DFT results

| Crystal | Space group | Method | Lowest optical phonon at the zone centre (negative if imaginary) [cm⁻¹] |
|---|---|---|---|
| Heusler Co2MnTi | Fm-3m | PET-OMat-S (machine-learned potential) | 206.1 |
| Zn₂Cs | Imma | r2SCAN | -46.95 |